- Au3CuIn2Ni6 (Pmm2): PET-OMat-S (machine-learned potential) highest Γ-point phonon frequency of the simulation cell 278.3 1/cm
- r-BN (R3m), sheet, 4 layers: rev-vdW-DF2 mean NN distance 1.449 Å, geometric thickness (center to center of the outermost atoms) 9.815 Å, average layer-to-layer distance 3.271 Å